Computed values

[r2SCAN+rVV10] bare NiAl (110) substrate, surface Ni atom (bonded to 6 Al and 3 Ni, and to S of the adsorbate; 0.1 Å below the adsorbate-free surface's top heavy atom; one of 2 alike) beside adsorbed atomic S, coverage 1.08 × 10¹⁴ cm⁻²: d_min(Ni–Al) = 2.35 Å, length of the longest nickel–aluminum bond = 2.59 Å, minimum bond distance r_min(Ni–Ni) = 2.71 Å, largest bond length d(Ni–Ni) = 2.81 Å, Ni–S bond length to the adsorbate = 2.25 Å